{"formula": "α-Al2O3", "sg": "No. 167", "case": "pair made of N incorporated on the O sublattice and Mg incorporated on the Al sublattice, charge -1, spin 1/2, about C1 symmetry, nucleus: Al with 1 N at 1.86 Å and 5 O at 1.86 to 2.01 Å, 1.86 Å from the atom with the most spin", "xc": "HSE06", "remark": "the isotropic part lacks core polarization", "isotropic ²⁷Al hyperfine coupling a [MHz]": -33.2, "axial ²⁷Al hyperfine coupling b (A∥ = a + 2b) [MHz]": 0.65}
{"formula": "wurtzite AlN", "sg": "No. 186", "case": "pair made of an Al vacancy and Mg incorporated on the Al sublattice, charge -1, spin 3/2, about Cs symmetry, nucleus: Al with 4 N at 1.83 to 1.90 Å, 3.88 Å from the atom with the most spin, mean of 2 alike", "xc": "HSE06", "remark": "the isotropic part lacks core polarization", "isotropic ²⁷Al hyperfine coupling a [MHz]": -7.48, "axial ²⁷Al hyperfine coupling b (A∥ = a + 2b) [MHz]": 0.41}